DFT results

Q: What does DFT-PBEsol give for Ni2ZrMg(010) (Amm2) (slab thickness = 10.1 Å)?
A: The E_surf is 1.80 J m-2.

Q: What does DFT (r2SCAN) give for FeCo23Ni6Cu6 (P31m)?
A: The a is 4.290 Å and the unit cell dimension c is 24.40 Å.

Task: estimate the DFT (LDA) result for Sr2PdZnAl6 (R-3).
Answer: density of states within about 0.4 eV of the Fermi energy 0.301 states/eV per atom

Task: estimate the DFT (r2SCAN) result for the (110) surface of ScPd2Ga (Fm-3m) (11.1 Å film).
Answer: E_surf 1.28 J m-2

Task: estimate the DFT-PBEsol result for Nb substituting for Ta in TaAs (I41md) (1 in 18).
Answer: theoretical HOMO-LUMO gap 0.000 eV

Task: estimate the AM05 result for RhCrAs(10-10) (P-62m) (slab thickness = 5.5 Å) (remark: not the ground state; doubtful: it includes the strain energy of another functional's geometry).
Answer: E_surf 1.67 J m-2

Task: estimate the r2SCAN+D3(BJ)+SOC result for WTa2TiN4(11-20) (P3m1) (slab thickness = 5.8 Å).
Answer: vacuum work function 4.41 eV

Task: estimate the OFR2 result for the (110) surface of ScZrRuIr (F-43m) (11.4 Å film).
Answer: density of states within about 0.2 eV of the Fermi energy 0.714 states/eV per atom

Task: estimate the DFT-PBEsol result for Zn3NiZr4(110) (P4/mmm) (slab thickness = 6.9 Å).
Answer: vacuum work function 3.99 eV

Q: What does DFT (r2SCAN) give for In_Pd (next to 3 Al and 8 Mg) in AlGaPd2Mg4 (P-6m2) (1 in every 8 substituted) (remark: doubtful)?
A: The ΔE_sub is 2.10 eV.

Q: What does DFT (r2SCAN) give for C_i^0 in Ga10NiCoSc2 (P4/mmm) (supercell of 28 atoms)?
A: The density of states within about 0.4 eV of the Fermi energy is 0.312 states/eV per atom.

Q: What does DFT-PBEsol give for Cd_Au in fluorite-type Al2Au (1 in every 8 substituted)?
A: The ΔE_sub is 2.05 eV.

Task: estimate the DFT (r2SCAN) result for Sn3Ge3SeS3Te2 (Cm) (remark: doubtful: the gap is so narrow that the bands may be inverted).
Answer: mh* (harmonic average over directions) 0.102 m₀

Task: estimate the SOGGA11 result for Y3Si (Pnma).
Answer: density of states within about 0.4 eV of the Fermi energy 1.202 states/eV per atom

Q: What does rVV10 give for CdCaI4 (C2/m)?
A: The ΔEf is -1.44 eV/atom.

Q: What does PET-OMat-S (machine-learned potential) give for As substituting for S (site 4 of 4) in VSn3S4Te4 (P3m1) (1 in 12) (remark: doubtful: it includes the strain energy of another functional's geometry)?
A: The ΔE_sub is 1.30 eV.

Q: What does r2SCAN+D3(BJ) give for Ti_Mo^0 (site 1 of 3) in Mo3TiZr2N6 (P312) (36-site supercell, all Δμ = 0 relative to the elemental phases)?
A: The defect formation energy is -2.53 eV.

Task: estimate the TM result for HgCd5S3Se3 (Cm) (remark: doubtful: it includes the strain energy of another functional's geometry).
Answer: ΔEf -0.47 eV/atom

Task: estimate the DFT (r2SCAN) result for Ga6Co4TiSc (Amm2).
Answer: mean nearest-neighbour (NN) distance of titanium for a coordination number of 15 2.944 Å

Q: What does DFT (r2SCAN) give for SnSiC4N8 (P-43m) (remark: doubtful)?
A: The mh* (harmonic average over directions) is 1.410 m₀.

Task: estimate the hybrid DFT (HSE06) result for Sb_Si (next to 4 Si) in SnGe2Si5 (I-42m) (1 in every 25 substituted) (remark: doubtful: it includes the strain energy of another functional's geometry).
Answer: ΔE_sub 1.33 eV

Q: What does MACE-MPA-0 (machine-learned potential) give for BiSbOS2 (Cmc2_1)?
A: The volume is 22.9 Å³ per atom.

Q: What does HISS give for a (10-10) surface slab of Ir3Ti4 (around 13 angstroms thick, outermost titanium swapped out for hafnium)?
A: The density of states within about 0.2 eV of the Fermi energy is 0.371 states/eV per atom.

Task: estimate the DFT-PBEsol result for V_Sr^0 in Ga3Au4CaSr2 (P-4m2) (30-site supercell, all Δμ = 0 relative to the elemental phases).
Answer: defect formation energy 2.81 eV